Computed values

[r2SCAN+rVV10] Rb₂TeBr₂Cl₄ (space group I4/m, tetragonal): G = 6.7 GPa, E = 17.6 GPa, Poisson ratio = 0.32, ρ_calc = 3.58 g/cm³, hydrostatic bulk modulus = 16.1 GPa, A^U = 0.42
[DFT (r2SCAN)] RhPtAl₂ (space group I4/mmm, tetragonal): G = 95.4 GPa, E = 249 GPa, Poisson ratio = 0.30, ρ_calc = 10.6 g/cm³, hydrostatic bulk modulus = 211 GPa, A^U = 0.66
[DFT (r2SCAN)] Ba2PdPtIn4 (space group Amm2): G = 23.2 GPa, E = 59.8 GPa, Poisson ratio = 0.29, ρ_calc = 7.90 g/cm³, hydrostatic bulk modulus = 43.7 GPa, A^U = 0.98
[DFT (r2SCAN)] Ba₃Si₂₃ (space group Pm3̄n, cubic): G = 53.0 GPa, E = 132 GPa, Poisson ratio = 0.24, ρ_calc = 3.25 g/cm³, hydrostatic bulk modulus = 84.3 GPa, A^U = 0.00